Calculated properties

KCuO (I4/mmm), in the RbCuO lattice
functional: DFT (r2SCAN)
calculated bandgap energy: 1.43 eV

SrCaRuO4 (I4mm)
functional: hybrid DFT (HSE06)
calculated bandgap energy: 0.00 eV

MgBi2HfO6 (R3), in the MgBi2TiO6 lattice
functional: AM05
calculated bandgap energy: 2.81 eV

InGaSe2 (R3m)
functional: HSE06@PBE
remark: doubtful: the step to a band edge, which was taken from another method's bands, may not hold here
calculated bandgap energy: 0.74 eV

Ga2AlNP2 (Imm2)
functional: GW (G0W0@PBE)
calculated bandgap energy: 1.07 eV

rock-salt silver chloride (Fm-3m)
functional: HSE06@PBE
calculated bandgap energy: 2.34 eV
lab value: band gap = 3.2 eV (indirect)

Sr2ZrSnO6 (Amm2)
functional: PBE0@PBE
calculated bandgap energy: 4.71 eV

GeSiO4 (Cmmm)
functional: GW (G0W0@PBEsol)
calculated bandgap energy: 5.08 eV

Sc4In3N7 (C2/m), ε_[010] = +2%, uniaxial
functional: DFT (PBE)
calculated bandgap energy: 1.44 eV

Pb7GeO8 (Cm), on the lattice of Sn7GeO8
functional: HSE06@PBE
calculated bandgap energy: 1.98 eV

rock-salt SrO (Fm-3m), at 20 GPa
functional: GW (G0W0@LDA)
calculated bandgap energy: 5.24 eV
lab value: SrO (Fm-3m) at ambient pressure: band gap = 6.0 eV

HfSiO4 (hafnium silicate) (Pmma), in the GeSiO4 lattice
functional: DFT (PBE)
calculated bandgap energy: 4.53 eV
lab value: unstrained HfSiO4 (amorphous): band gap = 6.0 eV

Ba3GeO5 (I4/mcm)
functional: DFT (PBE)
calculated bandgap energy: 2.84 eV

W3VS7Se (P3m1), ε_biax = +2% in the (0001) plane, all other strains zero
functional: PBE+D3(BJ)
calculated bandgap energy: 0.00 eV

WNbSe3Te (P3m1)
functional: LDA (VWN)
calculated bandgap energy: 0.00 eV

hexagonal diamond silicon, ε_biax = -2.25% in the (0001) plane, all other strains zero
functional: HSE06@PBE
calculated bandgap energy: 0.93 eV
lab value: unstrained Si (4H, P63/mmc): optical gap = 1.2 eV (single crystal)

InAlPAs (R3m), -1% equibiaxial strain in (10-10)
functional: HSE06@PBE
calculated bandgap energy: 1.53 eV

β-silicon nitride (P6_3/m)
functional: rSCAN
calculated bandgap energy: 4.98 eV
lab value: Si3N4 (amorphous): band gap = 5.0 eV (298 K)

In3BN4 (Pm)
functional: DFT (PBE)
remark: doubtful: the gap is so narrow that the bands may be crossed or inverted
calculated bandgap energy: 0.09 eV

W2TeO9 (Cmmm)
functional: HSE06@PBE
calculated bandgap energy: 2.26 eV

BaTl2 (P6/mmm)
functional: SCAN
calculated bandgap energy: 0.00 eV

AlBN2 (P-4m2)
functional: GW (G0W0@PBEsol)
calculated bandgap energy: 4.56 eV

rock-salt tantalum carbide
functional: LDA (VWN)
calculated bandgap energy: 0.00 eV

BaSrTi2O6 (P4/mmm), -1% biaxial strain in the (110) plane
functional: DFT (PBE)
calculated bandgap energy: 1.74 eV
lab value: Ba0.5Sr0.5TiO3 (alloy, Pm-3m): optical gap = 3.96 eV (film)

KNbCl6 (potassium hexachloroniobate(V)) (F-43m)
functional: DFT-LDA
calculated bandgap energy: 1.75 eV

Sb2Te3, sheet
functional: PBE+SOC
calculated bandgap energy: 0.47 eV

RuWO5 (I4mm)
functional: DFT (PBEsol)
calculated bandgap energy: 0.00 eV

Li2HfVO4 (P4/mmm)
functional: WC
calculated bandgap energy: 0.00 eV

WZr7N8 (P-3m1)
functional: DFT (PBE)
calculated bandgap energy: 0.00 eV

AgReO4 (silver perrhenate) (I4_1/a)
functional: HSE06@PBE
calculated bandgap energy: 4.29 eV

Al2CS (R3m)
functional: GW (G0W0@PBEsol)
calculated bandgap energy: 1.72 eV

Sr2RuGeO6 (I4/m)
functional: DFT (r2SCAN)
calculated bandgap energy: 0.00 eV